compound	symmetry	system	functional	result
β-Si₃N₄	P6₃/m, no. 176	+1.6% biaxial strain in the (11-20) plane, other dimensions held	PBEsol	mean nearest-neighbour distance 1.751 Å; minimum first-shell distance around N 1.747 Å; first-shell N bond distance (max.) 1.764 Å
PbSi5C5Sn	P3	on the lattice of GeSi5C5Sn	PBE	mean nearest-neighbour distance 1.965 Å; average Pb-site bond length (4 nearest neighbors) 2.460 Å
ordered W₅Ge₀.₅Si₂.₅	Fmm2, no. 42	+3.6% uniaxial strain along [010], other dimensions held	PBEsol	mean nearest-neighbour distance 2.540 Å; minimum first-shell distance around Si 2.470 Å; first-shell Si bond distance (max.) 2.855 Å
InGa₂AlO₆	Cm, no. 8	+1.5% shear strain between [001] and [010]	PBE	mean nearest-neighbour distance 1.874 Å; minimum first-shell distance around Ga 1.830 Å; first-shell Ga bond distance (max.) 2.209 Å
MoReS₃Se	Pmm2, no. 25	+3.6% shear strain between [001] and [100]	PBE+D3(BJ)	mean nearest-neighbour distance 2.407 Å; minimum first-shell distance around Se 2.516 Å; first-shell Se bond distance (max.) 2.548 Å
LiGaS₂	P3̄m1, no. 164	+3% biaxial strain in the (0001) plane, other dimensions held	PBEsol	mean nearest-neighbour distance 2.537 Å; minimum first-shell distance around S 2.494 Å; first-shell S bond distance (max.) 2.664 Å
ordered In₀.₂₅Ga₀.₇₅N	P3m1, no. 156	-3% uniaxial strain along [0001], other dimensions held	PBEsol	mean nearest-neighbour distance 1.938 Å; minimum first-shell distance around In 2.054 Å; first-shell In bond distance (max.) 2.130 Å
Cu₄AlGa₃O₈	P3̄m1, no. 164	+2.4% biaxial strain in the (0001) plane, other dimensions held	PBE	mean nearest-neighbour distance 1.922 Å; minimum first-shell distance around Ga 2.038 Å; first-shell Ga bond distance (max.) 2.038 Å
Sr3Co2O5Cl2	I4/mmm	+2% biaxial strain in the (001) plane, other dimensions held	PBEsol	mean nearest-neighbour distance 2.252 Å; minimum first-shell distance around Co 1.815 Å; first-shell Co bond distance (max.) 1.951 Å
Al₂B₃N₄Sb	Cm, no. 8	on the lattice of Al2B3N4As	PBEsol	mean nearest-neighbour distance 1.650 Å; average Sb-site bond length (2 nearest neighbors) 2.187 Å
IrNiCuAl3	Cmcm	on the lattice of CoNiCuAl3	r2SCAN	mean nearest-neighbour distance 2.419 Å; average Ir-site bond length (14 nearest neighbors) 2.686 Å
GeSiO4	I41/a	on the lattice of ZrSiO4	PBE	mean nearest-neighbour distance 1.771 Å; average Ge-site bond length (8 nearest neighbors) 2.204 Å